First-principles data

formula, system, theory, remark, result
amorphous phase of In-Ga-Zn-O with 2:1:3 cation stoichiometry, "Zn atom (bonded to 2 O; to 3 O without the defect; 2.26 Å from the defect) at an O vacancy (charge 0; the missing O was bonded to 1 In and 2 Zn; nearest metals In at 1.2 Å, Zn at 2.3 Å, Zn at 2.4 Å, In at 3.0 Å and Zn at 3.1 Å)", LAK on r2SCAN geometries, such values missed their lab check; a learned potential made the glass; includes a lasting rearrangement of the glass, C_Q(⁶⁷Zn) 47.1 MHz
low-density a-InGaZnO4 (ρ = 4.75 g/cm³), "Zn atom (bonded to 3 O; to 4 O without the defect; 2.64 Å from the defect) at interstitial H (charge -1; as a hydroxyl; nearest metals Zn at 2.6 Å, In at 2.7 Å, Ga at 2.7 Å, Zn at 2.8 Å and Ga at 2.9 Å)", HSE06 on r2SCAN geometries, "such values missed their lab check; a learned potential made the glass; metals trap two of the electrons, and in HSE06 such forms are almost never as stable as charge +1; includes a lasting rearrangement of the glass; the sign means little, as η is near 1", C_Q(⁶⁷Zn) 22.6 MHz
amorphous phase of In-Ga-Zn-O with 1:1:4 cation stoichiometry, "Zn atom (bonded to 4 O at 1.88 to 1.99 Å), defect-free, quenched sample 4", r2SCAN with semicore states, such values missed their lab check; a learned potential made the glass, C_Q(⁶⁷Zn) 13.9 MHz
amorphous phase of In-Ga-Zn-O with 5:1:6 cation stoichiometry, "Zn atom (bonded to 4 O; 3.22 Å from the defect) at interstitial H (charge -1; as a hydroxyl; nearest metals Zn at 2.4 Å, Ga at 2.5 Å, Zn at 2.6 Å, In at 2.8 Å and In at 3.0 Å)", LAK on r2SCAN geometries, "such values missed their lab check; a learned potential made the glass; it may ionize in a larger cell; metals trap two of the electrons, and in HSE06 such forms are almost never as stable as charge +1", C_Q(⁶⁷Zn) 29.2 MHz
a-InZnO (In:Zn = 1:3), "Zn atom (neighbours O at 1.95, 1.95 and 2.00 Å; H at 1.58 Å; nearest metal Zn at 2.83 Å; 1.58 Å from the defect) at an O vacancy holding two H (charge 0; as two H on metals; the missing O was bonded to 1 In and 3 Zn; nearest metals Zn at 1.9 Å, Zn at 2.1 Å, Zn at 2.2 Å, In at 2.3 Å and Zn at 3.0 Å)", HSE06 on r2SCAN geometries, "such values missed their lab check; a learned potential made the glass; the sign means little, as η is near 1", C_Q(⁶⁷Zn) 19.1 MHz; electric field gradient asymmetry parameter 0.99
amorphous In-Ga-Zn oxide (In:Ga:Zn = 1:3:2), "Zn atom (bonded to 5 O; to 4 O without the defect; 3.91 Å from the defect) at an O vacancy (charge 0; the missing O was bonded to 1 In, 1 Ga and 1 Zn; nearest metals Zn at 1.5 Å, Ga at 1.6 Å, In at 2.5 Å, Ga at 3.1 Å and Ga at 3.1 Å)", HSE06 on r2SCAN geometries, "such values missed their lab check; a learned potential made the glass; the sign means little, as η is near 1", C_Q(⁶⁷Zn) -10.4 MHz
amorphous Ga-Zn oxide (Ga:Zn = 1:2), "Zn atom (bonded to 3 O; to 4 O without the defect; 1.63 Å from the defect) at an O vacancy holding one H (charge -1; as H on metal; the missing O was bonded to 4 Zn; nearest metals Zn at 1.6 Å, Zn at 1.8 Å, Zn at 1.9 Å, Zn at 2.1 Å and Zn at 2.9 Å)", r2SCAN, "such values missed their lab check; a learned potential made the glass; it may ionize in a larger cell; metals trap two of the electrons, and in HSE06 such forms are almost never as stable as charge +1", C_Q(⁶⁷Zn) -14.1 MHz; electric field gradient asymmetry parameter 0.74
a-InZnO (In:Zn = 1:5), "Zn atom (bonded to 5 O; 3.90 Å from the defect) at an O vacancy (charge +2; the missing O was bonded to 2 In and 2 Zn; nearest metals In at 1.8 Å, Zn at 2.2 Å, Zn at 2.5 Å, In at 2.9 Å and Zn at 3.2 Å)", LAK on r2SCAN geometries, such values missed their lab check; a learned potential made the glass, C_Q(⁶⁷Zn) -17.3 MHz
amorphous In-Ga-Zn oxide (In:Ga:Zn = 1:3:6), "Zn atom (bonded to 5 O; 3.40 Å from the defect) at interstitial H (charge +1; as a hydroxyl; nearest metals Ga at 2.3 Å, Zn at 2.5 Å, In at 2.6 Å, In at 2.9 Å and Ga at 2.9 Å)", r2SCAN, such values missed their lab check; a learned potential made the glass, C_Q(⁶⁷Zn) 19.0 MHz; electric field gradient asymmetry parameter 0.69
amorphous phase of In-Ga-Zn-O with 2:1:2 cation stoichiometry, "Zn atom (bonded to 4 O; 3.33 Å from the defect) at interstitial H (charge -1; as a hydroxyl; nearest metals In at 2.6 Å, In at 2.6 Å, Zn at 2.7 Å, Zn at 2.8 Å and Zn at 3.0 Å)", r2SCAN, "such values missed their lab check; a learned potential made the glass; it may ionize in a larger cell; metals trap two of the electrons, and in HSE06 such forms are almost never as stable as charge +1; includes a lasting rearrangement of the glass", C_Q(⁶⁷Zn) 27.2 MHz; electric field gradient asymmetry parameter 0.38
a-GaZnO (Ga:Zn = 1:5), "Zn atom (bonded to 4 O; 3.73 Å from the defect) at an O vacancy (charge +2; the missing O was bonded to 4 Zn; nearest metals Zn at 2.3 Å, Zn at 2.7 Å, Zn at 2.8 Å, Zn at 3.4 Å and Zn at 3.7 Å)", r2SCAN, such values missed their lab check; a learned potential made the glass, C_Q(⁶⁷Zn) 20.4 MHz; electric field gradient asymmetry parameter 0.69
amorphous phase of In-Ga-Zn-O with 1:1:2 cation stoichiometry, "Zn atom (neighbours O at 1.88, 1.88 and 2.09 Å; H at 1.72 Å; nearest metal In at 2.90 Å; 1.72 Å from the defect) at an O vacancy holding two H (charge +2; as one H on metal and a hydroxyl; the missing O was bonded to 3 In and 1 Zn; nearest metals Zn at 1.9 Å, In at 2.0 Å, In at 2.3 Å, In at 2.9 Å and Zn at 3.7 Å)", LAK on r2SCAN geometries, such values missed their lab check; a learned potential made the glass, C_Q(⁶⁷Zn) -24.6 MHz; electric field gradient asymmetry parameter 0.34
amorphous phase of In-Ga-Zn-O with 2:2:1 cation stoichiometry, "Zn atom (bonded to 4 O at 1.89 to 2.16 Å), defect-free, quenched sample 6", r2SCAN with semicore states, such values missed their lab check; a learned potential made the glass, C_Q(⁶⁷Zn) 29.9 MHz
amorphous In-Zn oxide (In:Zn = 1:2), "Zn atom (bonded to 5 O at 2.00 to 2.24 Å), defect-free, quenched sample 2", HSE06 on r2SCAN geometries, such values missed their lab check; a learned potential made the glass, C_Q(⁶⁷Zn) -10.9 MHz
a-InZnO (In:Zn = 5:1), "Zn atom (bonded to 5 O at 1.98 to 2.24 Å), defect-free, quenched sample 1", r2SCAN, such values missed their lab check; a learned potential made the glass, C_Q(⁶⁷Zn) -18.5 MHz; electric field gradient asymmetry parameter 0.55
amorphous phase of In-Ga-Zn-O with 1:2:1 cation stoichiometry, "Zn atom (bonded to 4 O; 2.48 Å from the defect) at interstitial H (charge -1; as a hydroxyl; nearest metals Zn at 2.5 Å, Zn at 2.5 Å, Zn at 2.5 Å, Ga at 3.2 Å and Ga at 3.2 Å)", HSE06 on r2SCAN geometries, "such values missed their lab check; a learned potential made the glass; metals trap two of the electrons, and in HSE06 such forms are almost never as stable as charge +1; includes a lasting rearrangement of the glass", C_Q(⁶⁷Zn) -24.3 MHz
amorphous phase of In-Ga-Zn-O with 2:1:1 cation stoichiometry, "Zn atom (bonded to 4 O at 1.92 to 2.00 Å), defect-free, quenched sample 1", LAK on r2SCAN geometries, such values missed their lab check; a learned potential made the glass, C_Q(⁶⁷Zn) -13.8 MHz
amorphous phase of In-Ga-Zn-O with 3:1:1 cation stoichiometry, "Zn atom (bonded to 4 O; 2.50 Å from the defect) at interstitial H (charge -1; as H on metal; nearest metals Zn at 1.7 Å, In at 1.9 Å, Zn at 2.5 Å, Ga at 3.0 Å and In at 3.1 Å)", HSE06 on r2SCAN geometries, such values missed their lab check; a learned potential made the glass; usually not the lowest form at this charge, C_Q(⁶⁷Zn) -18.6 MHz
amorphous In-Ga-Zn oxide (In:Ga:Zn = 4:1:1), "Zn atom (bonded to 6 O at 2.05 to 2.40 Å), defect-free, quenched sample 2", LAK on r2SCAN geometries, such values missed their lab check; a learned potential made the glass, C_Q(⁶⁷Zn) 14.4 MHz
amorphous In-Ga-Zn oxide (In:Ga:Zn = 2:3:1), "Zn atom (bonded to 5 O; 3.43 Å from the defect) at interstitial H (charge +1; as a hydroxyl; nearest metals Ga at 2.4 Å, In at 2.4 Å, Zn at 2.5 Å, Ga at 2.6 Å and Ga at 2.9 Å)", r2SCAN, such values missed their lab check; a learned potential made the glass, C_Q(⁶⁷Zn) 19.7 MHz; electric field gradient asymmetry parameter 0.86
amorphous In-Ga-Zn oxide (In:Ga:Zn = 3:2:1), "Zn atom (bonded to 5 O; 2.83 Å from the defect) at interstitial H (charge -1; as H on metal; nearest metals In at 1.7 Å, Zn at 2.8 Å, In at 3.1 Å, Ga at 3.2 Å and Ga at 3.2 Å)", HSE06 on r2SCAN geometries, such values missed their lab check; a learned potential made the glass; usually not the lowest form at this charge, C_Q(⁶⁷Zn) 18.8 MHz
amorphous phase of In-Ga-Zn-O with 4:2:3 cation stoichiometry, "Zn atom (bonded to 4 O; 4.00 Å from the defect) at an O vacancy holding one H (charge -1; as H on metal; the missing O was bonded to 3 In and 1 Zn; nearest metals In at 1.9 Å, In at 2.2 Å, In at 2.2 Å, In at 2.4 Å and Zn at 2.9 Å)", r2SCAN, "such values missed their lab check; a learned potential made the glass; it may ionize in a larger cell; metals trap two of the electrons, and in HSE06 such forms are almost never as stable as charge +1; the sign means little, as η is near 1", C_Q(⁶⁷Zn) -17.8 MHz; electric field gradient asymmetry parameter 0.93